{"formula": "Mg6Pd2Al", "sg": "P-3m1", "xc": "DFT (PBEsol)", "density of electronic states g(E) within roughly 0.2 eV on either side of the Fermi level [states/eV per atom]": 0.278, "Hill-averaged shear modulus G_H [GPa]": 24.83, "isotropic Young's modulus in the Voigt–Reuss–Hill (VRH) scheme [GPa]": 66.01, "C11 [GPa]": 127.1, "C12 [GPa]": 49.27, "C13 [GPa]": 23.12}
{"formula": "PdMn3B2", "sg": "Fmm2", "xc": "HSE06 hybrid DFT", "computed bandgap energy [eV]": 0.00}
{"formula": "Al3In4N6As", "sg": "R3m", "xc": "HSE06 hybrid DFT", "density of electronic states g(E) within roughly 0.4 eV on either side of the Fermi level [states/eV per atom]": 0.037}
{"formula": "ZnAgAsO4", "sg": "I-4", "xc": "DFT (PBEsol)", "remark": "doubtful", "directionally averaged hole effective mass (harmonic mean) [mₑ]": 2.186}
{"formula": "SnSc6Si2Te3", "sg": "C2/m", "xc": "DFT (PBEsol)", "remark": "doubtful: it relaxed to a cell whose proportions differ from the given one's by over 8%", "density of electronic states g(E) within roughly 0.4 eV on either side of the Fermi level [states/eV per atom]": 0.321, "Hill-averaged shear modulus G_H [GPa]": 36.56, "isotropic Young's modulus in the Voigt–Reuss–Hill (VRH) scheme [GPa]": 93.54, "highest Gamma-point phonon wavenumber of the calculated cell [cm⁻¹]": 314.3, "energy relative to the composition-weighted average of Sc2SiTe and Sc2SnTe in their R-3m forms [meV atom⁻¹]": 6.254, "Poisson's ratio (Voigt–Reuss–Hill average)": 0.279}
{"formula": "Zr6Al2GaN3", "sg": "C2/m", "xc": "HSE06 hybrid DFT", "formation energy per atom [eV per atom]": -1.16}
{"formula": "CoFeSrSi2", "sg": "F222", "xc": "PBEsol+SOC", "density of electronic states g(E) within roughly 0.4 eV on either side of the Fermi level [states/eV per atom]": 0.617}
{"formula": "Cs2WO2S2", "sg": "C2/c", "xc": "HSE06 hybrid DFT", "highest Gamma-point phonon wavenumber of the calculated cell [cm⁻¹]": 924.1}
{"formula": "Ir7Ni", "sg": "Fm-3m", "xc": "SevenNet-0 (machine-learned potential)", "formation energy per atom [eV per atom]": 0.04}
{"formula": "In2AlGaSe4", "sg": "P1", "xc": "DFT (PBEsol)", "atomic volume [Å³ per atom]": 25.8}
{"formula": "TiV2SiC4", "sg": "P3m1", "xc": "PET-OMAD-S (machine-learned potential)", "C44 [GPa]": 64.18, "Poisson's ratio (Voigt–Reuss–Hill average)": 0.328, "longitudinal sound velocity v_l (polycrystalline) [km/s]": 8.467, "polycrystalline transverse sound velocity [km/s]": 4.284, "θ_D^el [K]": 635.3}
{"formula": "Ba2C2Te", "sg": "C2/m", "xc": "HSE06 hybrid DFT", "remark": "without LO-TO splitting", "highest phonon wavenumber at q = 0 (without LO–TO splitting) [cm⁻¹]": 1924}
{"formula": "full-Heusler MnRh2Sb", "sg": "Fm-3m", "xc": "SevenNet-l3i5 (machine-learned potential)", "remark": "doubtful: the cell is unstable against strain in DFT", "C11 [GPa]": 151.7, "C12 [GPa]": 178.2, "C44 [GPa]": 78.59}
{"formula": "Co2PtNiSi2", "sg": "P-4m2", "xc": "DFT (PBEsol)", "lattice parameter a [Å]": 3.780, "unit cell dimension c [Å]": 5.342, "calculated density [g/cm³]": 9.310, "avg. NN distance r_NN [Å]": 2.301, "average distance from Si to its 8 nearest neighbors [Å]": 2.315}
{"formula": "Co3WSi4", "sg": "R3", "xc": "DFT (PBEsol)", "atomic volume [Å³ per atom]": 11.8}
{"formula": "W3PN2", "sg": "R32", "xc": "r2SCAN meta-GGA", "density of electronic states g(E) within roughly 0.4 eV on either side of the Fermi level [states/eV per atom]": 0.541}
{"formula": "Al3Co", "sg": "Cmcm", "xc": "SevenNet-0 (machine-learned potential)", "Hill-averaged shear modulus G_H [GPa]": 33.85, "isotropic Young's modulus in the Voigt–Reuss–Hill (VRH) scheme [GPa]": 92.69, "Poisson's ratio (Voigt–Reuss–Hill average)": 0.369, "longitudinal sound velocity v_l (polycrystalline) [km/s]": 6.221, "polycrystalline transverse sound velocity [km/s]": 2.833, "θ_D^el [K]": 396.7}
{"formula": "ordered Ge0.4Sn0.6", "sg": "R3m", "xc": "LC-ωPBE", "computed E_g (direct) [eV]": 4.019}
{"formula": "CdSiN2", "sg": "I-42d", "case": "biaxial ε_∥ = +1.2%, (001) plane", "xc": "DFT (PBEsol)", "atomic volume [Å³ per atom]": 11.8}
{"formula": "Al3CuNiCo", "sg": "P3m1", "xc": "DFT (PBEsol)", "bulk resistivity at room temperature [μΩ-cm]": 8.9}
{"formula": "TeO3", "sg": "Pnnm", "xc": "HSE06+D3(BJ)", "computed E_g (direct) [eV]": 2.763}
{"formula": "BaKAs", "sg": "F-43m", "xc": "r2SCAN meta-GGA", "remark": "doubtful", "directionally averaged hole effective mass (harmonic mean) [mₑ]": 1.274}
{"formula": "CsCl-type H4NF", "case": "sheared by +1.5% between the [110] and [001] axes", "xc": "SevenNet-0 (machine-learned potential)", "lowest optical-branch frequency at the BZ center (negative for an imaginary mode) [cm⁻¹]": 186.2}
{"formula": "Mg2Nb2S7", "sg": "C2/m", "xc": "MS1", "atomic volume [Å³ per atom]": 25.0}